Simulation summary

Task: estimate the r2SCAN+D4 result for Ba4SSe3(11-20) (R-3m, rhombohedral) (11.5-Å-thick slab).
Answer: E_vac − E_VBM 3.9 eV

Q: What does DFT (PBEsol) give for a sheet of CuC2NH2Br (P-1) (2 layers)?
A: The E_vac − E_VBM is 4.5 eV.

Task: estimate the SCAN+rVV10 result for a sheet of TeSe2.
Answer: E_vac − E_VBM 5.8 eV

Task: estimate the HSE06+D3(BJ) result for a 2D sheet of InSbTe3 (Pnma, orthorhombic) (number of layers: 1).
Answer: E_vac − E_VBM 5.2 eV